First-principles data

Task: estimate the r2SCAN result for Ba4IrCuZn2 (P-6m2).
Answer: V/N 37.4 Å³/atom

Q: What does SevenNet-0 (machine-learned potential) give for a neutral Mg interstitial in Mg2ZnGa9 (P4/mmm) (24-atom cell, from the pure elements)?
A: The E_form is -0.26 eV.

Q: What does PBEsol give for a (1 0 0)-oriented CaLa2ThN4 surface (I4/mmm) (film thickness 12.8 Å)?
A: The surface energy per unit area is 0.71 J m⁻².

Task: estimate the r2SCAN result for Hf4ZrCo5 (P4/mmm).
Answer: spin polarization near the Fermi level 68.80 %

Q: What does LDA give for Ti4Au4AlTl3 (P-43m) (remark: doubtful: it includes the strain energy of another functional's geometry)?
A: The mixing enthalpy with respect to F-43m TiAuAl and F-43m TiAuTl is -10.94 meV atom⁻¹.

Q: What does LDA give for Mn at the Ti position in Ti2V3Fe (R-3m) (1/8 substitution) (remark: doubtful)?
A: The total spin magnetic moment of the cell is 0.625 Bohr magnetons.

Task: estimate the LDA result for RbTl2TaSe4 (I-42m).
Answer: V/N 29.5 Å³/atom

Task: estimate the rSCAN result for ZrSnS4 (Imma).
Answer: calculated band-gap energy 0.65 eV

Task: estimate the HSE06 result for a (11-20)-oriented CaCu2S2 surface (P-3m1) (film thickness 3.8 Å).
Answer: E_vac − E_CBM 2.30 eV

Q: What does vdW-DF2 give for Ag at the Ga position in MAX-phase V2GaC (1/8 substitution)?
A: The D(E) averaged from about 0.4 eV below to about 0.4 eV above E_F is 0.700 states/eV per atom.

Task: estimate the TM result for Zn at the Al position (site 6 of 6) in CoCu3Al6 (P3m1) (1/18 substitution) (remark: doubtful: it includes the strain energy of another functional's geometry).
Answer: energy of substitution 0.05 eV

Task: estimate the rSCAN result for Zr2TiSi2 (P4/mbm).
Answer: calculated band-gap energy 0.00 eV

Task: estimate the HSE06 result for a neutral Mo-on-Te antisite (site 4 of 7) in TiMo3STe7 (Pm) (24-atom cell, chemical potentials of the pure elements) (remark: doubtful: it includes the strain energy of another functional's geometry).
Answer: E_form 4.44 eV

Task: estimate the r2SCAN result for Tl3SbAs2Te6 (C2/m).
Answer: calculated band-gap energy 0.45 eV

Q: What does GW (G0W0 from r²SCAN) give for a neutral O interstitial in Rb2Ti6O13 (C2/m) (supercell of 42 atoms)?
A: The calculated largest E_g near the Fermi energy is 4.631 eV and the calculated energy separation between the highest filled and lowest empty states is 4.631 eV.

Q: What does HSE12s give for a (110) film of TiPt2Al (about 8 Å thick, with In for the outermost Al) (remark: doubtful)?
A: The vacuum work function is 4.39 eV.